DFT results

CeGa (No. 63)
functional: r2SCAN
occupation n_5d per Ce atom: 2.1
occupied Ce 5d band center relative to the Fermi level: -1.39 eV
occupation n_4f per Ce atom: 1.1
occupied Ce 4f band center relative to the Fermi level: -0.34 eV
occupation n_4s per Ga atom: 1.1
occupied Ga 4s band center relative to the Fermi level: -5.90 eV

C$_{10}$H$_{15}$CuN$_3$O$_4$ (No. 2)
functional: r2SCAN+rVV10
occupation n_2p per N atom: 3.6
mean energy of the filled nitrogen 2p states measured from the valence band edge: -4.38 eV
occupation n_1s per H atom: 0.7
mean energy of the filled hydrogen 1s states measured from the valence band edge: -5.54 eV
occupation n_3d per Cu atom: 9.2
mean energy of the filled copper 3d states measured from the valence band edge: -2.18 eV

YCuS2 (P212121)
functional: r2SCAN
K/μ: 2.19
longitudinal sound velocity: 5.33 km/s
shear wave velocity: 2.84 km/s
mean sound speed: 3.17 km/s
Debye temperature (Θ$_D$): 348 K
minimum lattice thermal conductivity: 0.83 W/(m K)

Ag$_3$RuI$_2$F$_6$ (No. 12)
functional: r2SCAN
maximum integrated spin magnetization within an atomic sphere: 1.56 μB